Simulation summary

1. monoclinic Hf2ZrMoSe8 (#12): PET-OMat-S (machine-learned potential) (remark: doubtful: it includes the strain energy of another functional's geometry) heat of formation -1.06 eV per atom
2. cubic LiLuNiSi (#216): B3LYP bulk modulus 99 GPa
3. Cu5Cd2Al (I4/mmm): r2SCAN meta-GGA heat of formation -0.05 eV per atom
4. C4H4TlI3N2 (P-1), +1.5% uniaxial strain along [010], other dimensions held: N12 computed minimum vertical band gap 1.882 eV